Compound & System & Theory & Remark & Vacuum work function [eV] \\
\hline
SnSTe & 2D sheet, in-plane strain: -0.5%, biaxial & DFT-LDA & doubtful & 5.9 \\
SnTaVS6 & 2D sheet & DFT (PBEsol) & - & 5.5 \\
ReSSe & 2D sheet & r2SCAN meta-GGA & - & 4.6 \\
MgFeClBr3 & 2D sheet, uniaxially strained in-plane by +4%, normal to a shortest lattice vector & DFT (PBEsol) & - & 5.2 \\
LiF2 & 2D sheet, lattice parameters set to AgF2 values & HSEsol & doubtful: this k-mesh is coarse for a metal & 8.3 \\
Nb2SnMoS8 & sheet & DFT (PBE) & - & 5.9 \\
TaWS2Se2 & 2D sheet & WC & doubtful & 4.9 \\
ZrPtSe3Te & 2D sheet, in-plane strain: -1%, biaxial & DFT (PBEsol) & doubtful & 4.5 \\
VS2 & 2D sheet & DFT (PBEsol) & - & 6.1 \\
Fe2PCl & sheet, +1% uniaxial strain along a shortest lattice vector, other dimensions held & DFT (PBEsol) & doubtful: the cells may differ in a second way, such as a distortion that only some of them made, so their differences needn't come from the stated change & 5.4 \\
HfNbS4 & 2D sheet, uniaxially strained by +1.2% along a shortest lattice vector & DFT (PBE) & - & 5.4 \\
Sc4COCl4 & 2D sheet, in-plane strain: +0.75%, biaxial & DFT (PBEsol) & - & 4.4 \\
WS2 & sheet, +6% uniaxial strain along a shortest lattice vector & DFT (PBEsol) & - & 5.8 \\
Ga2SeTe2 & sheet, on the lattice of Sb2SeTe2 & r2SCAN meta-GGA & doubtful & 5.7 \\
NbWSe4 & 2D sheet & PBE+SOC & - & 5.3 \\
HfReS2Se2 & 2D sheet, lattice parameters set to MoReS2Se2 values & DFT (PBE) & doubtful & 5.6 \\